r²SCAN+U gives SrCoTeO6 (space group C2, No. 5) a shortest Co–O distance of 1.84 Å, a shortest Te–O distance of 1.92 Å and a shortest Sr–O distance of 2.52 Å.

r²SCAN+U predicts that NbMoO4 (space group Cmmm, No. 65) has a shortest Nb–O distance of 1.96 Å and a shortest Mo–O distance of 2.11 Å.